Computed values

Cd2Co3O8 (C2/m); r²SCAN; volumetric mass density: 6.28 g/cm^3; ΔE vs. competing phases: -23 meV/atom; cohesive energy E_c: 4.19 eV per atom
tetragonal NbPd6Au (P4/mmm); r²SCAN; modulus of rigidity (G): 69 GPa; elastic modulus: 184 GPa
hexagonal Nd3CuSiS7 (P6_3); r2SCAN+rVV10 (remark: 4f moments left out); net magnetic moment μ: 0.00 μB per atom
hexagonal CsErTe2 (P6_3/mmc); r2SCAN+rVV10; volumetric mass density: 6.05 g/cm^3; ΔE vs. competing phases: -83 meV/atom
Nd2CF2 (P-3m1), (0001) surface; r2SCAN+rVV10; γ_surf: 0.56 J/m^2
monoclinic TeSe4I (C2/m), (10-1) surface; r2SCAN+rVV10; γ_surf: 0.20 J/m^2
tetragonal La2ZnSb4 (P-4m2); r²SCAN; bulk modulus B_0: 60 GPa
tetragonal ordered Mg0.5Hg0.5Te (I-42d); TASK; calculated E_g,dir^TASK − E_g,fund^TASK: 0.00 eV
tetragonal Tl2MnSnTe4 (I-42m); r2SCAN+rVV10, with PBEsol+U's ε∞; maximum zone-center phonon frequency with LO-TO splitting: 203 1/cm; greatest of the three principal refractive indices: 3.79
monoclinic Be2Si2AsP3 (C2); r2SCAN+rVV10; bulk modulus B_0: 97 GPa
monoclinic Zr2Fe2Ni5 (C2/m); r²SCAN; net magnetic moment μ: 0.00 μB per atom
orthorhombic Ho3Cu4Ge4 (Immm); phonons alone in r2SCAN, at 300 K; r2SCAN electron mean free path at room temperature: 15.5 nm
rhombohedral Hf5N4 (R-3m), (10-14) surface; r²SCAN; γ_surf: 2.10 J/m^2
inverse Heusler Co2FeAl; r²SCAN; bulk modulus B_0: 171 GPa
Ba3MoO6 (P21/c); time-dependent r2SCAN; main EELS peak energy (TDDFT): 28.2 eV
rhombohedral CdGaPS (R3m); strained cells' stresses (r2SCAN+rVV10); P-wave modulus M as provided to AMSET: 120 GPa